First-principles data

## AlB2N3 (I-4m2)
PBEsol+D3(BJ) results
conduction-band effective mass: 0.43 m_0

## α-hexaboron monoxide, (0001) in-plane biaxial strain of -3%, no out-of-plane cell relaxation
LAK results
conduction-band effective mass: 0.32 m_0

## rutile germanium(IV) oxide (P42/mnm)
PBE+D3 results
conduction-band effective mass: 0.22 m_0

## beryllium zinc sulfide (BeZnS2) (P3m1), uniaxial [0001] strain of +3%
LDA (VWN) results
remark: doubtful
conduction-band effective mass: 0.24 m_0